Sn2S5 (C2/m) by r2SCAN => frequency of the lowest Γ-point optical mode (negative values denote imaginary frequencies) -279.9 1/cm
Ti3WPt2 (P4/mmm) by MACE-MPA-0 (machine-learned potential) => frequency of the lowest Γ-point optical mode (negative values denote imaginary frequencies) 73.42 1/cm
Ag$_3$Na$_3$Sb$_2$ (R$\bar{3}$m, no. 166), -1% uniaxial strain along [0001] by PBEsol => frequency of the lowest Γ-point optical mode (negative values denote imaginary frequencies) 43.72 1/cm
PtLaI (P$\bar{3}$m1, no. 164), +2.25% biaxial strain in the (0001) plane by MACE-MPA-0+D3(BJ) (machine-learned potential) => frequency of the lowest Γ-point optical mode (negative values denote imaginary frequencies) 34.25 1/cm
ReV$_3$Ta$_2$ (R$\bar{3}$m, no. 166) by HSE12s => frequency of the lowest Γ-point optical mode (negative values denote imaginary frequencies) 154.1 1/cm
WRu2Ni (P4/mmm), +2% uniaxial strain along [001], other dimensions held by r2SCAN (remark: doubtful: differences from other cells or methods may come from unequal k-meshes, smearings or other settings) => frequency of the lowest Γ-point optical mode (negative values denote imaginary frequencies) 96.71 1/cm
ZnRh2In (Fm-3m) by r2SCAN => frequency of the lowest Γ-point optical mode (negative values denote imaginary frequencies) 171.6 1/cm
Cd8S6SeTe (R3m), +2% uniaxial strain along [0001] by r2SCAN => frequency of the lowest Γ-point optical mode (negative values denote imaginary frequencies) 17.29 1/cm
I (P2/c, no. 13), -1% biaxial strain in the (001) plane by rVV10 => frequency of the lowest Γ-point optical mode (negative values denote imaginary frequencies) 27.16 1/cm
In$_2$K (Imma, no. 74) by PBEsol => frequency of the lowest Γ-point optical mode (negative values denote imaginary frequencies) 54.82 1/cm
TaLiSe$_3$ (R3c, no. 161) by r2SCAN (remark: doubtful: the cells may differ in a second way, such as a distortion that only some of them made, so their differences needn't come from the stated change) => frequency of the lowest Γ-point optical mode (negative values denote imaginary frequencies) 59.34 1/cm, average high-frequency dielectric constant 14.18
AlZnPSe (R3m, no. 160) by r2SCAN => frequency of the lowest Γ-point optical mode (negative values denote imaginary frequencies) 83.27 1/cm
Li$_2$KPS$_4$ (I$\bar{4}$2m, no. 121) by PBEsol => frequency of the lowest Γ-point optical mode (negative values denote imaginary frequencies) 80.34 1/cm, average high-frequency dielectric constant 4.283, mean long-wavelength refractive index 2.070, double refraction (n$_e$ − n$_o$) 0.002
V$_5$Ge (Cmmm, no. 65), at 5 GPa by MACE-MPA-0 (machine-learned potential) => frequency of the lowest Γ-point optical mode (negative values denote imaginary frequencies) 125.7 1/cm
Ga2Al2N3Sb (C2) by PBEsol => frequency of the lowest Γ-point optical mode (negative values denote imaginary frequencies) 113.8 1/cm
Zn2STe (P3m1), +2.4% biaxial strain in the (11-20) plane by r2SCAN => frequency of the lowest Γ-point optical mode (negative values denote imaginary frequencies) 29.86 1/cm